{"formula": "thermal TiBr4/SiHCl3/H2 ALD of TiSi2 on C54-TiSi2(131) with Si/Ti termination (a < b < c setting)", "case": "doses: 10 Pa for 2 s then 100 Pa for 10 s then 100 Pa for 10 s, with 5 s purges", "xc": "a mean-field microkinetic model on optB88-vdW//rev-vdW-DF2 (worse than guessing on published processes)", "remark": "this model missed its lab check; some by-products' volatility is assumed; etching; that may be false, as this functional puts deposition too far uphill", "net Si GPC at 300 °C [atoms/nm²]": -0.54, "net Ti GPC at 300 °C [atoms/nm²]": -0.27}
{"formula": "thermal ALD of ZrSi2 on Si-terminated ZrSi2(021) (setting with c < a < b) by sequential exposure to ZrCl4 and then SiH3Cl", "case": "doses: 10 Pa for 2 s then 100 Pa for 10 s, with 5 s purges", "xc": "a mean-field microkinetic model on r2SCAN+rVV10//rev-vdW-DF2 (worse than guessing on published processes)", "remark": "this model missed its lab check; some by-products' volatility is assumed; saturation is unsure, as dense layers rebuild the surface; no growth of ZrSi2; that may be false, as this functional puts deposition too far uphill", "net Si GPC at 200 °C [atoms/nm²]": 0.00, "net Zr GPC at 200 °C [atoms/nm²]": 0.00, "net Si GPC at 300 °C [atoms/nm²]": 0.00, "net Zr GPC at 300 °C [atoms/nm²]": 0.00, "net Si GPC at 400 °C [atoms/nm²]": 0.0089, "net Zr GPC at 400 °C [atoms/nm²]": 0.00}
{"formula": "thermal ALD of Ti5Si3 on Si/Ti-terminated Ti5Si3(0001) from Ti(N(CH3)2)2Cl2, then Si3H8", "case": "doses: 10 Pa for 2 s then 100 Pa for 10 s, with 5 s purges", "xc": "a mean-field microkinetic model on r2SCAN+rVV10//rev-vdW-DF2 (worse than guessing on published processes)", "remark": "this model missed its lab check; growth from the precursor alone may be false; the model has no sink for the precursor's carbon, so any that stays limits growth; self-limited growth, off the film's composition", "net Si GPC at 300 °C [atoms/nm²]": 0.50, "net Ti GPC at 300 °C [atoms/nm²]": 0.25}
{"formula": "WSi2 film grown by thermal ALD from successive WCl5, SiH4 and H2 exposures, in that order, on Si-terminated tetragonal-phase WSi2(112)", "case": "doses: 10 Pa for 2 s then 100 Pa for 10 s then 100 Pa for 10 s, with 5 s purges", "xc": "a mean-field microkinetic model on RPBE//rev-vdW-DF2 (worse than guessing on published processes)", "remark": "this model missed its lab check; some by-products' volatility is assumed; saturation is unsure, as dense layers rebuild the surface; no growth of WSi2; that may be false, as this functional puts deposition too far uphill", "net Si GPC at 100 °C [atoms/nm²]": -0.019, "net W GPC at 100 °C [atoms/nm²]": 0.00}